Calculated properties

Q: What does DFT (r2SCAN) give for RbIrS2 (space group R-3m)?
A: The computed min. direct gap is 1.66 eV and the computed Eg (with SOC) is 1.50 eV.